First-principles data

compound	symmetry	method	result	experiment
triclinic Sr2Se7O16	P1	PBEsol	density 3.88 g/cm³; energy above competing phases 32 meV/atom	-
ZrTaMn2Ni4Sb4	I-4	r²SCAN	density 8.50 g/cm³; energy above competing phases 37 meV/atom; cohesive energy 4.50 eV/atom; states at Fermi level 0.32 per eV per atom	-
tetragonal V2TiO6	P42/mnm	r²SCAN	density 4.54 g/cm³; energy above competing phases 38 meV/atom; cohesive energy 6.28 eV/atom	-
CaScAsF2	P3m1	r²SCAN	density 3.88 g/cm³; energy above competing phases 212 meV/atom; cohesive energy 5.12 eV/atom	-
TlSe-type In0.5Ga0.5Te	-	r²SCAN	density 5.90 g/cm³; energy above competing phases 103 meV/atom; cohesive energy 2.80 eV/atom	-
tetragonal LiI (lithium iodide)	P4/nmm	r2SCAN+D4	density 4.02 g/cm³	LiI (Fm-3m): density 4.061 g/cm³ (single crystal, 298 K)
tetragonal SnPd3Mg6	P4/mmm	r²SCAN	density 5.26 g/cm³; energy above competing phases 51 meV/atom; cohesive energy 3.05 eV/atom; states at Fermi level 0.33 per eV per atom	-
rhombohedral CoBO3	R-3c	r²SCAN	density 5.01 g/cm³; energy above competing phases 42 meV/atom; cohesive energy 5.78 eV/atom	-
monoclinic AlRb5O4	P21/c	r²SCAN	density 3.94 g/cm³; energy above competing phases 5 meV/atom; cohesive energy 3.66 eV/atom	-
trigonal Mg3Sc2N	P-3m1	r²SCAN	density 2.52 g/cm³; energy above competing phases 38 meV/atom; cohesive energy 3.71 eV/atom; states at Fermi level 0.68 per eV per atom	-
tetragonal TiBaSi2O7	P4/mbm	r²SCAN	density 3.89 g/cm³; cohesive energy 6.47 eV/atom	-
monoclinic NbTi2Hf3N6	C2/m	r²SCAN	density 10.35 g/cm³; energy above competing phases 56 meV/atom; cohesive energy 7.07 eV/atom; states at Fermi level 0.38 per eV per atom	-
4H-aluminum nitride	-	r²SCAN	density 3.27 g/cm³; energy above competing phases 13 meV/atom; cohesive energy 5.81 eV/atom	AlN (hexagonal, P63mc): density 3.28 g/cm³; AlN (wurtzite, P63mc): cohesive energy 5.8 eV per atom
tetragonal Ag4Pd5Sm	P4/mmm	r²SCAN	density 10.91 g/cm³; energy above competing phases 12 meV/atom; states at Fermi level 0.28 per eV per atom	-
trigonal Zn2Rh3Mg	P-3m1	PBEsol	density 9.47 g/cm³; energy above competing phases -2 meV/atom; states at Fermi level 0.58 per eV per atom	-
tetragonal MgGeSb2	I-42d	r2SCAN+rVV10	density 4.55 g/cm³; energy above competing phases 94 meV/atom; cohesive energy 2.98 eV/atom	-